Relaxed structures from a DFT study of these cases, among others:
- a bilayer of SnSSe (S-Sn-Se from the bottom) on ZrS2 in AbC AcB stacking; sites lettered from the bottom, anions in capitals, strained to a common lattice
- a bilayer of SnSSe (S-Sn-Se from the bottom) on ZrS2 in AbC BaC stacking; sites lettered from the bottom, anions in capitals, strained to a common lattice
- a bilayer of SnSSe (S-Sn-Se from the bottom) on ZrS2 midway between AbC AcB and AbC BaC stacking; sites lettered from the bottom, anions in capitals, strained to a common lattice
- a bilayer of SnSSe (S-Sn-Se from the bottom) on ZrS2 in AbC CbA stacking; sites lettered from the bottom, anions in capitals, strained to a common lattice
- a bilayer of SnSSe (S-Sn-Se from the bottom) on ZrS2 sliding from AbC AcB to AbC BaC stacking; sites lettered from the bottom, anions in capitals, strained to a common lattice
- a bilayer of SnSSe (S-Sn-Se from the bottom) on ZrS2 with its upper layer shifted 1/6 of the cell's long diagonal from AbC CbA stacking; sites lettered from the bottom, anions in capitals, strained to a common lattice
- a bilayer of SnSSe (S-Sn-Se from the bottom) on ZrS2 with its upper layer shifted 5/12 of the cell's long diagonal from AbC CbA stacking; sites lettered from the bottom, anions in capitals, strained to a common lattice
- a bilayer of SnSSe (S-Sn-Se from the bottom) on ZrS2 with its upper layer shifted 7/12 of the cell's long diagonal from AbC CbA stacking; sites lettered from the bottom, anions in capitals, strained to a common lattice

They can include metastable forms, forms that only their symmetry keeps from distorting, and reference structures, such as a clean host or a free molecule. Many lattices were held, and may come from another functional.

A free-standing sheet (3 S, 1 Se, 1 Sn and 1 Zr atoms), relaxed in r2SCAN+rVV10:
6
Lattice="3.2094 -1.8529 0 3.2094 1.8529 0 0 0 24" pbc="T T F"
S 0 0 7.209
Zr 2.14 0 8.638
S 4.279 0 10.066
S 4.279 0 13.724
Sn 2.14 0 15.182
Se 0 0 16.792

A free-standing sheet (3 S, 1 Se, 1 Sn and 1 Zr atoms), relaxed in r2SCAN+rVV10 with the layers' lateral shift held:
6
Lattice="3.2094 -1.8529 0 3.2094 1.8529 0 0 0 24" pbc="T T F"
S 0 0 7.346
Zr 2.143 0 8.774
S 4.276 0 10.203
S 5.357 0 13.587
Sn 3.207 0 15.045
Se 1.065 0 16.655

A free-standing sheet (3 S, 1 Se, 1 Sn and 1 Zr atoms), relaxed in r2SCAN+rVV10:
6
Lattice="3.2094 -1.8529 0 3.2094 1.8529 0 0 0 24" pbc="T T F"
S 0 0 7.525
Zr 2.14 0 8.953
S 4.279 0 10.383
S 0 0 13.409
Sn 4.279 0 14.866
Se 2.14 0 16.475

A free-standing sheet (3 S, 1 Se, 1 Sn and 1 Zr atoms), relaxed in r2SCAN+rVV10 with the layers' lateral shift held:
6
Lattice="3.2094 -1.8529 0 3.2094 1.8529 0 0 0 24" pbc="T T F"
S 6.418 0 7.493
Zr 2.139 0 8.922
S 4.281 0 10.351
S 0.534 0 13.44
Sn 4.815 0 14.897
Se 2.675 0 16.507

A free-standing sheet (3 S, 1 Se, 1 Sn and 1 Zr atoms), relaxed in r2SCAN+rVV10 with the layers' lateral shift held:
6
Lattice="3.2094 -1.8529 0 3.2094 1.8529 0 0 0 24" pbc="T T F"
S -0.001 0 7.46
Zr 2.14 0 8.888
S 4.279 0 10.317
S 1.073 0 13.473
Sn 5.348 0 14.931
Se 3.207 0 16.541

A free-standing sheet (3 S, 1 Se, 1 Sn and 1 Zr atoms), relaxed in r2SCAN+rVV10 with the layers' lateral shift held:
6
Lattice="3.2094 -1.8529 0 3.2094 1.8529 0 0 0 24" pbc="T T F"
S 0 0 7.471
Zr 2.141 0 8.9
S 4.278 0 10.329
S 1.61 0 13.462
Sn 5.882 0 14.919
Se 3.741 0 16.529

A free-standing sheet (3 S, 1 Se, 1 Sn and 1 Zr atoms), relaxed in r2SCAN+rVV10:
6
Lattice="3.2094 -1.8529 0 3.2094 1.8529 0 0 0 24" pbc="T T F"
S 0 0 7.497
Zr 2.14 0 8.925
S 4.279 0 10.354
S 2.14 0 13.437
Sn 0 0 14.894
Se 4.279 0 16.504

A free-standing sheet (3 S, 1 Se, 1 Sn and 1 Zr atoms), relaxed in r2SCAN+rVV10 with the layers' lateral shift held:
6
Lattice="3.2094 -1.8529 0 3.2094 1.8529 0 0 0 24" pbc="T T F"
S 0 0 7.34
Zr 2.136 0 8.769
S 4.283 0 10.197
S 3.2 0 13.593
Sn 1.073 0 15.05
Se 5.355 0 16.661

A free-standing sheet (3 S, 1 Se, 1 Sn and 1 Zr atoms), relaxed in rev-vdW-DF2:
6
Lattice="3.2093 -1.8529 0 3.2093 1.8529 0 0 0 24" pbc="T T F"
S 0 0 7.233
Zr 2.14 0 8.667
S 4.279 0 10.102
S 4.279 0 13.641
Sn 2.14 0 15.128
Se 0 0 16.769

A free-standing sheet (3 S, 1 Se, 1 Sn and 1 Zr atoms), relaxed in rev-vdW-DF2 with the layers' lateral shift held:
6
Lattice="3.2093 -1.8529 0 3.2093 1.8529 0 0 0 24" pbc="T T F"
S 0 0 7.356
Zr 2.143 0 8.791
S 4.275 0 10.226
S 5.358 0 13.517
Sn 3.206 0 15.004
Se 1.064 0 16.645

A free-standing sheet (3 S, 1 Se, 1 Sn and 1 Zr atoms), relaxed in rev-vdW-DF2:
6
Lattice="3.2093 -1.8529 0 3.2093 1.8529 0 0 0 24" pbc="T T F"
S 0 0 7.538
Zr 2.14 0 8.972
S 4.279 0 10.409
S 0 0 13.337
Sn 4.279 0 14.822
Se 2.14 0 16.462

A free-standing sheet (3 S, 1 Se, 1 Sn and 1 Zr atoms), relaxed in rev-vdW-DF2 with the layers' lateral shift held:
6
Lattice="3.2093 -1.8529 0 3.2093 1.8529 0 0 0 24" pbc="T T F"
S 6.418 0 7.503
Zr 2.139 0 8.937
S 4.28 0 10.374
S 0.534 0 13.371
Sn 4.814 0 14.857
Se 2.675 0 16.497

A free-standing sheet (3 S, 1 Se, 1 Sn and 1 Zr atoms), relaxed in rev-vdW-DF2 with the layers' lateral shift held:
6
Lattice="3.2093 -1.8529 0 3.2093 1.8529 0 0 0 24" pbc="T T F"
S 6.418 0 7.472
Zr 2.141 0 8.906
S 4.279 0 10.342
S 1.074 0 13.402
Sn 5.348 0 14.888
Se 3.206 0 16.529

A free-standing sheet (3 S, 1 Se, 1 Sn and 1 Zr atoms), relaxed in rev-vdW-DF2 with the layers' lateral shift held:
6
Lattice="3.2093 -1.8529 0 3.2093 1.8529 0 0 0 24" pbc="T T F"
S 6.418 0 7.483
Zr 2.143 0 8.917
S 4.277 0 10.354
S 1.611 0 13.391
Sn 5.882 0 14.876
Se 3.74 0 16.517

A free-standing sheet (3 S, 1 Se, 1 Sn and 1 Zr atoms), relaxed in rev-vdW-DF2:
6
Lattice="3.2093 -1.8529 0 3.2093 1.8529 0 0 0 24" pbc="T T F"
S 0 0 7.505
Zr 2.14 0 8.939
S 4.279 0 10.375
S 2.14 0 13.369
Sn 0 0 14.855
Se 4.279 0 16.496

A free-standing sheet (3 S, 1 Se, 1 Sn and 1 Zr atoms), relaxed in rev-vdW-DF2 with the layers' lateral shift held:
6
Lattice="3.2093 -1.8529 0 3.2093 1.8529 0 0 0 24" pbc="T T F"
S 0.001 0 7.352
Zr 2.134 0 8.786
S 4.284 0 10.222
S 3.198 0 13.522
Sn 1.073 0 15.008
Se 5.356 0 16.649

A free-standing sheet (3 S, 1 Se, 1 Sn and 1 Zr atoms), relaxed in optB86b-vdW:
6
Lattice="3.2044 -1.8501 0 3.2044 1.8501 0 0 0 24" pbc="T T F"
S 0 0 7.229
Zr 2.136 0 8.666
S 4.273 0 10.103
S 4.273 0 13.644
Sn 2.136 0 15.131
Se 0 0 16.773

A free-standing sheet (3 S, 1 Se, 1 Sn and 1 Zr atoms), relaxed in optB86b-vdW with the layers' lateral shift held:
6
Lattice="3.2044 -1.8501 0 3.2044 1.8501 0 0 0 24" pbc="T T F"
S 0 0 7.352
Zr 2.141 0 8.789
S 4.268 0 10.227
S 5.35 0 13.522
Sn 3.201 0 15.008
Se 1.062 0 16.649

A free-standing sheet (3 S, 1 Se, 1 Sn and 1 Zr atoms), relaxed in optB86b-vdW:
6
Lattice="3.2044 -1.8501 0 3.2044 1.8501 0 0 0 24" pbc="T T F"
S 0 0 7.53
Zr 2.136 0 8.967
S 4.273 0 10.407
S 0 0 13.344
Sn 4.273 0 14.829
Se 2.136 0 16.469

A free-standing sheet (3 S, 1 Se, 1 Sn and 1 Zr atoms), relaxed in optB86b-vdW with the layers' lateral shift held:
6
Lattice="3.2044 -1.8501 0 3.2044 1.8501 0 0 0 24" pbc="T T F"
S 6.408 0 7.497
Zr 2.136 0 8.934
S 4.274 0 10.374
S 0.533 0 13.376
Sn 4.807 0 14.862
Se 2.671 0 16.503

A free-standing sheet (3 S, 1 Se, 1 Sn and 1 Zr atoms), relaxed in optB86b-vdW with the layers' lateral shift held:
6
Lattice="3.2044 -1.8501 0 3.2044 1.8501 0 0 0 24" pbc="T T F"
S 6.408 0 7.465
Zr 2.138 0 8.902
S 4.272 0 10.341
S 1.072 0 13.409
Sn 5.34 0 14.894
Se 3.202 0 16.535

A free-standing sheet (3 S, 1 Se, 1 Sn and 1 Zr atoms), relaxed in optB86b-vdW with the layers' lateral shift held:
6
Lattice="3.2044 -1.8501 0 3.2044 1.8501 0 0 0 24" pbc="T T F"
S 6.408 0 7.477
Zr 2.139 0 8.914
S 4.27 0 10.352
S 1.608 0 13.397
Sn 5.873 0 14.883
Se 3.734 0 16.524

A free-standing sheet (3 S, 1 Se, 1 Sn and 1 Zr atoms), relaxed in optB86b-vdW:
6
Lattice="3.2044 -1.8501 0 3.2044 1.8501 0 0 0 24" pbc="T T F"
S 0 0 7.5
Zr 2.136 0 8.936
S 4.273 0 10.375
S 2.136 0 13.374
Sn 0 0 14.86
Se 4.273 0 16.501

A free-standing sheet (3 S, 1 Se, 1 Sn and 1 Zr atoms), relaxed in optB86b-vdW with the layers' lateral shift held:
6
Lattice="3.2044 -1.8501 0 3.2044 1.8501 0 0 0 24" pbc="T T F"
S 0.001 0 7.348
Zr 2.131 0 8.784
S 4.277 0 10.222
S 3.193 0 13.526
Sn 1.072 0 15.012
Se 5.348 0 16.654

A free-standing sheet (3 S, 1 Se, 1 Sn and 1 Zr atoms), relaxed in LDA:
6
Lattice="3.1611 -1.8251 0 3.1611 1.8251 0 0 0 24" pbc="T T F"
S 0 0 7.313
Zr 2.107 0 8.736
S 4.215 0 10.162
S 4.215 0 13.6
Sn 2.107 0 15.07
Se 0 0 16.689

A free-standing sheet (3 S, 1 Se, 1 Sn and 1 Zr atoms), relaxed in LDA with the layers' lateral shift held:
6
Lattice="3.1611 -1.8251 0 3.1611 1.8251 0 0 0 24" pbc="T T F"
S 6.321 0 7.448
Zr 2.111 0 8.871
S 4.212 0 10.298
S 5.275 0 13.464
Sn 3.159 0 14.934
Se 1.049 0 16.553

A free-standing sheet (3 S, 1 Se, 1 Sn and 1 Zr atoms), relaxed in LDA:
6
Lattice="3.1611 -1.8251 0 3.1611 1.8251 0 0 0 24" pbc="T T F"
S 0 0 7.642
Zr 2.107 0 9.065
S 4.215 0 10.495
S 0 0 13.27
Sn 4.215 0 14.74
Se 2.107 0 16.357

A free-standing sheet (3 S, 1 Se, 1 Sn and 1 Zr atoms), relaxed in LDA with the layers' lateral shift held:
6
Lattice="3.1611 -1.8251 0 3.1611 1.8251 0 0 0 24" pbc="T T F"
S 6.321 0 7.607
Zr 2.108 0 9.03
S 4.215 0 10.459
S 0.526 0 13.305
Sn 4.742 0 14.775
Se 2.634 0 16.393

A free-standing sheet (3 S, 1 Se, 1 Sn and 1 Zr atoms), relaxed in LDA with the layers' lateral shift held:
6
Lattice="3.1611 -1.8251 0 3.1611 1.8251 0 0 0 24" pbc="T T F"
S 6.321 0 7.571
Zr 2.11 0 8.994
S 4.214 0 10.422
S 1.058 0 13.341
Sn 5.267 0 14.811
Se 3.158 0 16.43

A free-standing sheet (3 S, 1 Se, 1 Sn and 1 Zr atoms), relaxed in LDA with the layers' lateral shift held:
6
Lattice="3.1611 -1.8251 0 3.1611 1.8251 0 0 0 24" pbc="T T F"
S 6.321 0 7.579
Zr 2.111 0 9.002
S 4.213 0 10.43
S 1.587 0 13.333
Sn 5.793 0 14.803
Se 3.684 0 16.422

A free-standing sheet (3 S, 1 Se, 1 Sn and 1 Zr atoms), relaxed in LDA:
6
Lattice="3.1611 -1.8251 0 3.1611 1.8251 0 0 0 24" pbc="T T F"
S 0 0 7.599
Zr 2.107 0 9.022
S 4.215 0 10.45
S 2.107 0 13.313
Sn 0 0 14.783
Se 4.215 0 16.402

A free-standing sheet (3 S, 1 Se, 1 Sn and 1 Zr atoms), relaxed in LDA with the layers' lateral shift held:
6
Lattice="3.1611 -1.8251 0 3.1611 1.8251 0 0 0 24" pbc="T T F"
S 0.002 0 7.441
Zr 2.102 0 8.864
S 4.218 0 10.29
S 3.152 0 13.471
Sn 1.057 0 14.941
Se 5.275 0 16.561

A free-standing sheet (3 S, 1 Se, 1 Sn and 1 Zr atoms), relaxed in r2SCAN+rVV10 with the layers' lateral shift held:
6
Lattice="3.2094 -1.8529 0 3.2094 1.8529 0 0 0 24" pbc="T T F"
S 3.209 1.852 7.408
Zr 2.14 -0.003 8.837
S 4.279 0.004 10.266
S 1.072 0.454 13.524
Sn 5.348 0.466 14.982
Se 3.208 0.469 16.592
